Calculated properties

Q: What does r²SCAN give for cubic NbVW₂ [No. 216]?
A: The calculated band gap with spin-orbit coupling is 0.00 eV.

Q: What does r²SCAN give for ZrNiIrZn [I-4m2]?
A: The calculated band gap with spin-orbit coupling is 0.00 eV.